First-principles data

crystal	theory	remark	result
Cmc21 Ca3Ti2O7(100) on P4/nmm BiOI(001)	r2SCAN+rVV10 with HSE06 band edges	this method missed its lab check	electron barrier from BiOI into Ca$_{3}$Ti$_{2}$O$_{7}$ 3.44 eV
Pm-3m Ca3BiN(100) on P21 HfZrO4(001) [ferroelectric hafnia (100)]	r2SCAN+rVV10 with HSE06 band edges	this method missed its lab check	electron barrier from HfZrO$_{4}$ into Ca$_{3}$BiN 0.11 eV